Calculated properties

According to HSE06-D3(BJ)//r2SCAN+rVV10, a neutral Ge atom on Si's site in 4H-SiC(11-20) with an adlayer of H (in-plane supercell area of 1.07 nm²) (remark: its k-points omit Γ, so the gap may be too wide) has a computed gap of the thin slab with its surface states (with Ge in the fifth atomic layer) of 4.13 eV, a highest occupied level of the slab (with Ge in the fifth atomic layer, relative to vacuum) of -5.83 eV and a lowest unoccupied level of the slab (with Ge in the fifth atomic layer, relative to vacuum) of -1.70 eV.

At the r2SCAN level, an H atom (neighbours Zn at 1.68 Å (which has 3 O), In at 1.88 Å (5 O); nearest O at 2.73 and 2.77 Å) at an O vacancy holding one H (charge 0; as H on metal; the missing O was bonded to 3 In and 1 Zn; nearest metals Zn at 1.9 Å, In at 2.2 Å, In at 2.8 Å, In at 3.4 Å and Zn at 3.8 Å) in amorphous In-Ga-Zn oxide (In:Ga:Zn = 1:1:2) (remark: a learned potential made the glass; this form is never the stable one in HSE06) shows a s-channel spin population in the atom's projector augmented-wave sphere of 0.003 electrons.

According to r2SCAN, a pair made of nitrogen substituting for oxygen and aluminum substituting for gallium in InGaZnO4 (IGZO) (space group P2/m, No. 10) (ordered cation distribution, stable (not metastable) configuration for each charge state) (remark: the pair may not be bound; the supercell may bias an open shell's anisotropy; not checked against measurements) has a lowest eigenvalue of the elastic dipole tensor in charge state 0 (positive for lattice expansion) of -2.3 eV, an intermediate principal elastic dipole component, charge 0 (sign convention: positive = expansive) of -1.3 eV and a highest principal component of the elastic dipole tensor, P_max (charge state 0, positive for expansion of the host) of -1.2 eV.

According to r2SCAN on HSE06 geometries, Mg on Si's site next to P on Si's site in alpha-quartz SiO2 (space group P3221) (charge 0, spin 1/2, about C1 symmetry, nucleus: Si with 4 O at 1.58 to 1.64 Å, 4.02 Å from the atom with the most spin) (remark: HSE06, which gave the structure, may spread the hole too far; the isotropic part lacks core polarization) has an isotropic hyperfine constant a(²⁹Si) of 10.9 MHz and an anisotropic ²⁹Si hyperfine constant b (A∥ = a + 2b) of -0.85 MHz.

At the PBEsol level, the Ir vacancy on the Si-terminated (011) surface of MnP-type IrSi (lowest-energy termination, no surface reconstruction) (remark: the same calculation in r2SCAN missed its lab check on pure metals' adatoms; the perfect crystal would probably distort at 0 K; a lower path may exist; the crystal distorts easily, so it may depend on the cell) shows a migration energy barrier in the [100] direction of 2.07 eV and a migration barrier across [100] of 2.63 eV.

At the ωB97M-V//ωB97X-D3(BJ) level, gaseous ReOF2 (name: difluorooxorhenium) shows a proportion of Re 5d character in the vertically ionised molecular orbital of 67 %, a proportion of Re 6s character in the vertically ionised molecular orbital of 28 % and an RMS radius of the vertically ionized orbital of 1.3 Å.

According to HSE06, a silicon interstitial in Si (silicon) (charge +1, spin 1/2, about C3v symmetry, nucleus: Si with 5 Si at 2.35 to 2.47 Å, 2.41 Å from the atom with the most spin, mean of 3 alike) (remark: this charge is never the stable one; the isotropic part lacks core polarization) has an eigenvalue of A(²⁹Si) closest to zero of -38.5 MHz, an intermediate-magnitude principal value of the ²⁹Si hyperfine tensor of -39.2 MHz and a largest-magnitude principal component of A(²⁹Si) of -48.6 MHz.

At the rev-vdW-DF2 level, Si(CH3)3 adsorbed on the Ir (111) facet (remark: this method missed its lab check) shows a formation energy (gas-phase references: CH4, SiH4, H2) of -0.72 eV.

At the r2SCAN level, a regular Si-Si bond near the interface of SiO2 on Si(001) (0.2 Å into the amorphous SiO2 from interface 2, total charge 0, reaction: Si-Si + HCl → Si-Cl + H-Si) (remark: one path at one site in one model; an end point may not be fully relaxed; more than one step, with one saddle converged; not checked against measurements) shows an E_TS relative to neutral site + HCl(g) of 2.82 eV.

According to r2SCAN, a pair made of interstitial hydrogen and interstitial hydrogen in MgO (magnesia) (charge 0, atom: Mg with 6 O at 1.92 to 2.14 Å, 2.6 Å from the defect) has a ground-state Bader charge of Mg of 1.66 e and a Mg Bader charge variation ΔQ with respect to the perfect lattice of -0.01 e.

According to r2SCAN, cleavage along the (111) plane of SiC (silicon carbide) (space group F-43m, No. 216) (remark: this method missed its lab check; may depend on the slab's thickness; leaves out plastic flow and lattice trapping) has an ideally brittle (Griffith) mode I toughness, minimised over crack front orientation of 1.86 MPa m^0.5 and a maximum Griffith mode-I fracture toughness over crack-front directions of 1.87 MPa m^0.5.

According to HSE06, iron substituting for gallium in GaN (gallium(III) nitride) (charge -1, spin 2, about Cs symmetry, nucleus: Ga with 4 N at 1.91 to 1.96 Å, 3.17 Å from the atom with the most spin, mean of 2 alike) (remark: the isotropic part lacks core polarization) has a gallium-69 hyperfine parameter along the principal axis of weakest coupling of 9.30 MHz, a ⁶⁹Ga principal hyperfine coupling constant (second largest in magnitude) of 10.3 MHz and a ⁶⁹Ga A-tensor eigenvalue of largest magnitude of 11.8 MHz.

At the PBEsol level, substitutional Cu at the Al site of the Σ5 (310)[001] symmetric tilt grain boundary in CsCl-type RhAl (A = 0.84 nm² per solute) (remark: not checked against measurements) shows an E_seg,min (from a substitutional site in bulk RhAl, negative if bound) of -0.22 eV.

According to r2SCAN-D4/SMD//B3LYP-D4 with 12 explicit outer waters, the aqueous equilibrium C6H11N3O2²⁺ ⇌ C6H10N3O2⁺ + H⁺ (ligand, in any protonation state: L-histidinate) (remark: the method's mean absolute error on like measurements is 2.0 log units) has an acid dissociation exponent at 25 °C of 0.4.

According to r2SCAN, a pair made of interstitial hydrogen and strontium substituting for zirconium in m-zirconium oxide (charge -1, C1 symmetry, local vibrational mode: the highest of 2, mainly a stretch of O-H) (remark: the structure may be metastable in r2SCAN) has a fraction of the mode's kinetic energy localized on the defect's H atom of 0.94 and a modal KE fraction (O neighbour, 0.98 Å from defect H) of 0.06.

According to r2SCAN+rVV10, wurtzite GaN alloyed with B at 2.08% of the cation sites (zero pressure, single Ga47BN48 SQS realization, uniform (no nucleation or domain walls) switching through the layered hexagonal structure) has a volume per cation site (TS) of 22.19 Å³, a saddle-point c/a ratio of 1.457 and a computed VBM–CBM gap (at the transition state) of 2.00 eV.

At the HSE06 level, oxygen-vacancy–nitrogen complex near the interface of an amorphous Al2O3 film on amorphous InGaZnO4 (at a depth of 2.5 Å in amorphous InGaZnO4 from interface 2) (remark: one site in one model; the glass itself may hold the carrier; includes a wider rearrangement of the stack; this method missed its lab check) shows a +2/-1 trap level above the valence band edge of amorphous InGaZnO4 of 2.03 eV.

At the LDA level, Pca2₁ HfO2 with 6.25% Gd on cation sites, compensated by vacancies on 1.56% of O sites ((001)-oriented film, ε = +2% (biaxial), one Hf30Gd2O63 special quasirandom structure, monodomain, x1 along the long cell axis, x3 along P referenced to fluorite) (remark: not checked against measurements) shows a piezoelectric coefficient e33 of -1.98 C/m2, a piezoelectric coefficient e31 of -2.08 C/m2, a piezoelectric coefficient e32 of -1.57 C/m2, a piezoelectric coefficient e15 of -0.41 C/m2 and a piezoelectric coefficient e24 of 0.51 C/m2.

At the LC-ωPBE-D3(BJ)/SMD//B3LYP-D4 with no outer waters and a literature proton hydration energy level, the aqueous equilibrium [Ta(C6H6O7)(OH)3(H2O)] ⇌ [Ta(C6H5O7)(OH)3]⁻ + H2O + H⁺ (ligand, in any protonation state: citrate) (remark: the same calculation in ωB97M-V/SMD missed its lab check; the method's mean absolute error on like measurements is 4.1 log units) shows an acid dissociation exponent at 25 °C of -1.3.

According to LDA + Landauer transport, manganese on the Al sublattice at the Σ3 (111)[1-10] symmetric tilt grain boundary in NiAl with the CsCl structure (1.76 solute atoms/nm²) (remark: the same calculation in r2SCAN missed its lab check on pure metals' clean boundaries; what a magnetic solute adds depends strongly on the functional; may not be converged) has an added area-specific resistance vs. the undoped boundary of 0.154 fΩ m², a Sharvin-corrected specific resistance of 0.832 fΩ m², a mean electron reflectance of 47.4 % and an area-normalised Landauer conductance, G/A of 0.5702 ×10¹⁵ S/m².

According to a collision-limit estimate on PBE0-D3(BJ) with Lindemann falloff, the gas-phase reaction WOCl4 → WOCl3 + Cl (remark: not checked against measurements) has an upper bound on the rate constant as log10(k/s⁻¹), 300 °C, 100 Pa N2 of -8.6.

According to scalar-relativistic CCSD(T), the Cd–Cs pair (neutral atoms, isolated) (zero of energy at infinitely separated atoms, lowest electronic state obtained) (remark: not checked against measurements) has an interatomic potential at 2.8 Å of 1.195 eV, an interatomic potential at 3 Å of 0.697 eV, an interatomic potential at 3.25 Å of 0.327 eV, an interatomic potential at 3.5 Å of 0.128 eV and an interatomic potential at 3.75 Å of 0.027 eV.

At the r2SCAN-D4//ωB97X-D3(BJ) level, the gas-phase dissociative ionization e⁻ + CH2NHMe → MeN=CH2 + H⁺ + 2 e⁻ (parent molecule: methylaminomethyl radical) (remark: not checked against measurements) shows a thermodynamic energy threshold E_thr at 0 K of 15.26 eV.

At the RPBE//rev-vdW-DF2 level, Mo(PF3)5 adsorbed on Si-terminated tetragonal MoSi2(112) precovered with 15.7 Si per nm² (1.65 nm² cell) (remark: the same calculation in rev-vdW-DF2 missed its lab check on clean surfaces; the surface itself rearranges; the layer rearranges into a lower form than its reference; the search may have missed a lower arrangement of the layer; the layer is metastable) shows a formation energy referenced to solid Mo and gas-phase HF, PH3 and H2 of -7.05 eV and a change in E_ads with respect to the pristine surface (positive = less strongly bound) of -1.06 eV.